DFT results

With HSE06, we obtain for InGa2BSb3P [Cm] (on the lattice of InGa2BAs3P) a calculated E_gap of 0.0 eV.
With PBEsol, we obtain for CdPdAu6 [I4/mmm] (at 2 GPa) a lowest q = 0 optical phonon frequency ν_opt (minus sign if imaginary) of 57.42 cm^-1.
With LDA, we obtain for Ni3Sn2Pb [R32] a calculated E_gap of 0.0 eV.
Calculations on In3Al2AsSb4 [R3m] (at 2 GPa) with r2SCAN yield a ΔV/V of -3.596 %.
Calculations on B4N2PAs [P3m1] (+0.75% shear strain between [11-20] and [0001]) with GFN1-xTB (tight binding) (remark: without LO-TO splitting) yield an ω_max(Γ) of 965 cm^-1.
Calculations on In3AlPAs3 [R3m] (-3% uniaxial strain along [1-100]) with HSE06 yield a unit cell dimension a of 4.123 Å, a lattice parameter c of 41.47 Å, a mass density of 5.016 g/cm^3, an avg. NN distance r_NN of 2.525 Å, a shortest In–X distance (X in the first shell) of 2.542 Å and a distance from In to its farthest first-shell neighbor of 2.647 Å.
With r2SCAN, we obtain for TaWRu4Pt2 [C2/m] an electron-phonon interaction constant lambda of 0.438 and an electronic mean free path ℓ at 300 K of 6.685 nm.
Calculations on γ-titanium monoaluminide [P4/mmm] (-2% uniaxial strain along [001]) with HSE06 yield a density of electronic states g(E) within roughly 0.2 eV on either side of the Fermi level of 0.562 states/eV per atom, a Fermi velocity averaged over the Fermi surface of 5.410 10⁵ m/s, a strain energy per atom of 3.561 meV per atom and a uniaxial stress (tension positive) of -2.900 GPa.
With LDA, we obtain for CuBS2 [I-42d] (+1% biaxial strain in the (110) plane) a strain energy per atom of 2.238 meV per atom and a half-trace of the in-plane stress tensor (compression negative) of 2.768 GPa.
Calculations on Ca4PbTeSe4 [I4/m] with HSE06 yield a calculated E_gap of 2.2 eV.
Calculations on AsSeCl [P21/m] with HSE06+D3(BJ) yield a cell volume per atom of 24 Å^3/atom.
Calculations on MoMnAl [I4mm] with HISS yield a cell volume per atom of 13 Å^3/atom.